When monolayer SnTe in the SnS structure (uniform polarization reversal at fixed lattice) is calculated with HSE06 on r2SCAN+rVV10 geometries (remark: not checked against measurements; not at this method's own saddle), the polarization switching barrier is 12.06 meV per 4-atom cell.